DFT results

formula  symmetry  case  method  result
CoGa2 intermetallic  P4/mmm  (111) surface plane, slab: large  BEEF-vdW, on RPBE's structures  E_ads(H) from BEEF-vdW -0.12 eV; E_ads(S) from BEEF-vdW -1.30 eV; BEEF-vdW adsorption energy of H relative to that of S 1.17 eV
Ti17Ta3PtAu11C16  P-3m1  (0001) surface, slab: large  BEEF-vdW, on RPBE's structures  E_ads(H) from BEEF-vdW -0.21 eV; BEEF-vdW adsorption energy of OH 0.64 eV; BEEF-vdW adsorption energy difference E_ads(H) − E_ads(OH) -0.85 eV
Ti5C4N(101) surface  C2/m  -  BEEF-vdW, on RPBE's structures  E_ads(H) from BEEF-vdW -0.24 eV
IrPd14Ge5Te6(001) surface  Cm  slab: large  BEEF-vdW, on RPBE's structures  E_ads(H) from BEEF-vdW 0.69 eV; E_ads(S) from BEEF-vdW 0.56 eV; BEEF-vdW adsorption energy of H relative to that of S 0.14 eV
Sr3Ir8Ge7Si(001) surface  P4mm  -  BEEF-vdW, on RPBE's structures  E_ads(H) from BEEF-vdW 0.30 eV; BEEF-vdW adsorption energy of CO -0.07 eV; BEEF-vdW adsorption energy difference E_ads(H) − E_ads(CO) 0.37 eV
Nb3Pd2Pt6Au intermetallic  C2/m  (001) surface plane, slab: large  BEEF-vdW, on RPBE's structures  E_ads(H) from BEEF-vdW -0.04 eV; BEEF-vdW adsorption energy of OH 0.85 eV; BEEF-vdW adsorption energy difference E_ads(H) − E_ads(OH) -0.88 eV
ScTa2C3  P-3m1  (01-12) surface, slab: large  BEEF-vdW, on RPBE's structures  E_ads(H) from BEEF-vdW -0.48 eV
Ir3PtSn4 intermetallic  R3  (10-11) surface plane  BEEF-vdW, on RPBE's structures  E_ads(H) from BEEF-vdW -0.37 eV; E_ads(S) from BEEF-vdW -0.85 eV; BEEF-vdW adsorption energy of H relative to that of S 0.48 eV
CaZr8Mo4Sn3B20(0001) surface  P-3m1  -  BEEF-vdW, on RPBE's structures  E_ads(H) from BEEF-vdW 0.71 eV; BEEF-vdW adsorption energy of CO -0.52 eV; BEEF-vdW adsorption energy difference E_ads(H) − E_ads(CO) 1.23 eV
TaMoS3 (tantalum molybdenum sulfide)  P6322  (0001) surface plane, slab: large  BEEF-vdW, on RPBE's structures  E_ads(H) from BEEF-vdW -0.72 eV; E_ads(N) from BEEF-vdW -1.61 eV; BEEF-vdW adsorption energy of H relative to that of N 0.89 eV
Ti3Cd2Al intermetallic  P4mm  (001) surface plane, slab: large  BEEF-vdW, on RPBE's structures  E_ads(H) from BEEF-vdW -0.34 eV; E_ads(N) from BEEF-vdW -0.75 eV; BEEF-vdW adsorption energy of H relative to that of N 0.41 eV
Hf3Sn2N2  R-3m  (0001) surface, slab: large  BEEF-vdW, on RPBE's structures  E_ads(H) from BEEF-vdW 0.35 eV